Calculated properties

crystal  space group  method  result
orthorhombic Ir2 Sc2 Zn1  Immm  r2SCAN meta-GGA  worst-axis ρ0λ 22.7 ×10⁻¹⁶ Ω m²
monoclinic Co3 P2 Zr1  C2/m  r2SCAN meta-GGA  worst-axis ρ0λ 65.3 ×10⁻¹⁶ Ω m²; transport spin polarization -13 %
tetragonal Cu4 K1 S3  P4/mmm  r2SCAN meta-GGA  worst-axis ρ0λ 105 ×10⁻¹⁶ Ω m²
orthorhombic Ba1 Ca4 Rh2  Ima2  r2SCAN meta-GGA  worst-axis ρ0λ 62.4 ×10⁻¹⁶ Ω m²
PtV2Te6  C2/m  r²SCAN+rVV10  worst-axis ρ0λ 241 ×10⁻¹⁶ Ω m²
ZrTa2Nb6  C2/m  r2SCAN meta-GGA  worst-axis ρ0λ 8.02 ×10⁻¹⁶ Ω m²
tetragonal Ga2 N1 Ti6  I4/mmm  r2SCAN meta-GGA  worst-axis ρ0λ 41.4 ×10⁻¹⁶ Ω m²
monoclinic Au1 Pd2 Te4  C2/m  r²SCAN+rVV10  worst-axis ρ0λ 18.9 ×10⁻¹⁶ Ω m²
rhombohedral Cu2 Rh2 Zn3  R3̄m  r2SCAN meta-GGA  worst-axis ρ0λ 13.2 ×10⁻¹⁶ Ω m²
CrNiB  C2/m  r2SCAN meta-GGA  worst-axis ρ0λ 41.1 ×10⁻¹⁶ Ω m²
VNi2Ir  I-4m2  r2SCAN meta-GGA  worst-axis ρ0λ 12.9 ×10⁻¹⁶ Ω m²
Sc5Ni2Pd  I4/mcm  r2SCAN meta-GGA  worst-axis ρ0λ 31.0 ×10⁻¹⁶ Ω m²